Crystal & Symmetry & System & Functional & Remark & Result \\
\hline
monoclinic HfO2 & P21/c & Tc on Hf's site, net spin 0 μB at charge -3 and 1 μB at charge -4, in a metastable form at charge -3 & HSE & one charge is never the lowest (negative U); a lower electronic state was found; the host also self-traps holes; such energies were too low in their lab check & vertical emission energy for radiative hole capture at charge state -4 2.95 eV; vertical hole photoionization energy of the defect in charge state -3 5.02 eV \\
amorphous In-Ga mixed oxide with a molar In-to-Ga ratio of 1:2 & - & O atom (bonded to 1 In and 2 Ga; 2.84 Å from the defect) at an O vacancy holding one H (charge +1; as H on metal; the missing O was bonded to 4 Ga; nearest metals Ga at 1.8 Å, Ga at 2.0 Å, Ga at 2.2 Å, Ga at 2.2 Å and Ga at 3.3 Å) & HSE06 on r2SCAN geometries & such values missed their lab check; a learned potential made the glass & nuclear quadrupole coupling constant C_Q of ¹⁷O 5.14 MHz \\
gas-phase reaction [V(NHMe)4]2 → 2 V(NHMe)4 & - & - & a collision-limit estimate on ωB97M(2)//PBE0-D3(BJ) & not checked against measurements; a ground state's spin is unsure & log₁₀ of the upper-bound high-pressure-limit rate coefficient in s⁻¹ at 200 °C 11.4 \\
clean Ir(111) & - & reaction BuSH → C4H9S* + H* (by C-H scission; BuSH = butanethiol), 1.02 nm² supercell, gas pressure 10 Pa & transition-state theory on rev-vdW-DF2//r2SCAN+rVV10 & this method missed its lab check on sticking probabilities; assumes that the H is carried off; with estimated vibrations & log₁₀ of the net reaction rate per surface site (s⁻¹) at 150 °C, side reactions ignored 4.4; log₁₀ of the net reaction rate per surface site (s⁻¹) at 250 °C, side reactions ignored 4.4; log₁₀ of the net reaction rate per surface site (s⁻¹) at 350 °C, side reactions ignored 4.3; log₁₀ of the net reaction rate per surface site (s⁻¹) at 450 °C, side reactions ignored 4.3 \\
3R-molybdenum(IV) sulfide & R3m, No. 160 & Ni(i), dopant-favourable growth limit, μ_Ni − μ_Ni(elemental) = 0 eV & r2SCAN+rVV10 with HSE06 band edges & a lower state may be missing; the defect may not keep this charge in a larger cell; not checked against measurements & E_form at the VBM (q = +2) 0.59 eV \\
diamond cubic elemental silicon & Fd-3m, No. 227 & Ti(i), charge +1, spin 3/2, about Td symmetry, nucleus: Si with 4 Si at 2.33 to 2.36 Å, 4.8 Å from the atom with the most spin, mean of 4 alike & DD-PBE0 on HSE06 geometries & the isotropic part lacks core polarization & isotropic part of the ²⁹Si hyperfine tensor -8.88 MHz; b(²⁹Si) (A∥ = a + 2b) -0.34 MHz \\
gaseous CH2⁻ & - & doublet, anion of: methylene & ωB97X-D3(BJ) & - & C Hirshfeld charge -0.80 e; Hirshfeld charge per H atom -0.10 e; Hirshfeld spin on C 0.87; Hirshfeld spin population on each H atom 0.06 \\
CH2NH* → CHNH* + H* on Ni/Si-terminated NiSi(111) & - & - & r2SCAN+rVV10//rev-vdW-DF2 & the same calculation in rev-vdW-DF2 missed its lab check & intrinsic activation energy of the surface step, from the adsorbed reactant 0.86 eV; transition-state level on the energy profile, with the gas-phase reactant as zero -1.91 eV \\
Si28B6P4O75 model of BPSG with three B and two P for every 14 Si & - & one N2 molecule, min.-energy site, 1 cell, d(center–nearest atom) = 3.05 Å in pristine glass, min. contact d(N···O) = 2.91 Å & rev-vdW-DF2 on r2SCAN+rVV10 geometries & not checked against measurements; the glass is a bond-switching model & E(host + dissolved gas) − E(host) − E(free gas) -0.18 eV \\
V_O in amorphous In-Ga-O (In:Ga = 1:5 at. ratio) & - & realization no. 1 of the 180-atom cell & HISS & a learned potential made the glass; not checked against measurements & defect level +2/0 below EC (positive = below the CBM), with each charge state at its minimum-energy site 0.27 eV \\
a-In–Ga–Zn–O with cation ratio In:Ga:Zn = 1:1:2 & - & Zn atom (bonded to 4 O; 3.55 Å from the defect) at an O vacancy holding one H (charge -1; as H on metal; the missing O was bonded to 2 In and 2 Zn; nearest metals In at 1.7 Å, Zn at 1.9 Å, Zn at 2.0 Å, Zn at 2.6 Å and Zn at 3.3 Å) & r²SCAN & such values missed their lab check; a learned potential made the glass; it may ionize in a larger cell; metals trap two of the electrons, and in HSE06 such forms are almost never as stable as charge +1; includes a lasting rearrangement of the glass & ⁶⁷Zn quadrupolar coupling constant C_Q 12.5 MHz; electric field gradient asymmetry parameter 0.46 \\
reaction Rh(acac)2* → Rh(CH3C(O)CC(CH3)O)(acac)* + H* on Al/Rh-terminated RhAl(110) & - & acac: acetylacetonate & RPBE//rev-vdW-DF2 & this method puts whole depositions too far uphill & ΔE_rxn (species adsorbed separately) -1.10 eV \\
an extra Mg atom in hydrogenated amorphous silicon, with 10% H & - & charge 0, mean over cells' lowest sites & HSE06 on r2SCAN geometries & not checked against measurements; a learned potential made the glass & solution energy relative to an isolated Mg atom -1.89 eV \\
gas-phase dissociative ionization e⁻ + GeH3(vinyl) → GeH3 + C2H3⁺ + 2 e⁻ & - & - & CCSD(T)//ωB97X-D3(BJ) & not checked against measurements & thermochemical onset at 0 K 12.28 eV \\
α-aluminium oxide & - & H(i)-H(i) pair, charge +1, spin 1/2, about C1 symmetry, nucleus: O with 4 Al at 1.88 to 2.01 Å and 1 H at 1.93 Å, 1.93 Å from the atom with the most spin & DD-PBE0 on HSE06 geometries & this charge is never the stable one & ¹⁷O hyperfine coupling (Axx + Ayy + Azz)/3 -38.1 MHz; anisotropic ¹⁷O hyperfine coupling constant b (A∥ = a + 2b) -11.2 MHz; oxygen-17 quadrupole coupling constant (QCC) 2.20 MHz; N↑ − N↓ in the atom's Voronoi cell 0.061 electrons \\
appearance of H⁺ from gaseous AsH2(NCO) under electron impact (co-products: AsH(NCO) + 2 e⁻) & - & - & PBE0-D3(BJ)//ωB97X-D3(BJ) & not checked against measurements & thermochemical onset at 0 K 16.46 eV \\
h-BN-like AlN with 6.25% B substitution on the cation sublattice, layers constrained to be planar & - & fully relaxed Al45B3N48 supercell, one special quasi-random structure & HSE06 on r2SCAN+rVV10 geometries & not checked against measurements & VBO vs. wurtzite phase, anion-site alignment 1.32 eV; ΔEc relative to wurtzite (anion-aligned) 0.06 eV \\
cubic titanium(III) nitride (TiN) & Fm-3m, No. 225 & [011]-oriented step edge on the (100) face, unreconstructed single-layer step, vicinal (9 -1 1) surface, terrace width 13.4 Å, second most stable edge termination in PBEsol at mid-range chemical potentials, lowest-coordinated atom Ti (CN 3), deficit of 0.5 N atoms per period relative to bulk and terraces & LDA on rescaled PBEsol geometries & the same calculation in r2SCAN+rVV10 missed its lab check & step formation energy per period at chemical potentials midway between the elemental limits 1438 meV; step line energy at the midpoint of the chemical potential range bounded by the pure elements 486.4 meV/Å; formation energy per step period at the chemical potential of elemental titanium 349 meV; formation energy per step period at the chemical potential of elemental nitrogen 2527 meV \\
Cl_O defect in a-In-Ga-Zn-O with a cation ratio of In:Ga:Zn = 5:1:6 & - & site average, EF at the conduction-band edge, referenced to ½Cl2 and ½O2 & r²SCAN & a learned potential made the glass; not checked against measurements; the sites that gave a value needn't be typical; some sites trap no further electrons; some of its traps are shallow in r2SCAN, and may ionise in a larger cell & defect formation energy, q = -1 3.33 eV \\
gaseous MoCp(OMe)⁺ & - & quartet, cation of: (cyclopentadienyl)(methoxo)molybdenum & ωB97X-D3(BJ) & - & Mo Hirshfeld charge 0.75 e; charge on the Cp moiety from Hirshfeld population analysis 0.28 e; q_Hirshfeld(OMe) -0.03 e; Hirshfeld spin on Mo 2.76; Hirshfeld α − β electron population of the cyclopentadienyl ligand 0.21; Hirshfeld spin population of the methoxide ligand 0.03 \\
cubic zinc(II) sulfide (ZnS) & F-43m, No. 216 & screw-oriented perfect dislocation, Burgers vector 1/2⟨110⟩, line along ⟨110⟩, core structure: shuffle set, in the middle of a six-membered ring, dipole array with cores 19 Å apart & r²SCAN & not checked against measurements & θ_min (dislocation core) 91 deg; largest bond angle in the core 132 deg; (ΔV/V_bulk)_min of the atomic Voronoi cells at the core -2.6 %; max. ΔV/V_bulk of the atomic Voronoi cells at the core 1.0 % \\
gaseous BCl(NH3) & - & name: amminechloroboron & ωB97M-V//ωB97X-D3(BJ) & - & energy of the optimised cation relative to the vertically ionised molecule -0.70 eV \\
InAs (F-43m) with Te on 3.7% of the As sites (6.6×10²⁰ cm⁻³) & - & periodic array of neutral dopants, at the undoped r2SCAN+rVV10 lattice, no spin-orbit coupling & LAK on r2SCAN geometries & the same calculation in HSE06 missed its lab check & theoretical doping-induced band gap change between the host-like band edges 0.032 eV \\
gas-phase reaction Sn(iPr)(NMe2)3 + NH3 → Sn(iPr)(NH2)(NMe2)2 + HNMe2 & - & - & CCSD(T)//PBE0-D3(BJ) & not checked against measurements & reaction enthalpy at 298 K 4.4 kJ/mol \\